{"compound": "rhombohedral Ti2Ge5C7", "space_group": "R3m", "method": "PBEsol", "volume [Å³/atom]": 12.2}
{"compound": "orthorhombic ZrVW", "space_group": "Imma", "method": "PBEsol", "volume [Å³/atom]": 17.0}
{"compound": "Ta2NbAsP2", "space_group": "Amm2", "system": "-1% uniaxial strain along [001]", "method": "rev-vdW-DF2", "volume [Å³/atom]": 16.4}
{"compound": "MgTiNi2", "space_group": "Fm-3m", "method": "EAM (force field)", "volume [Å³/atom]": 15.6}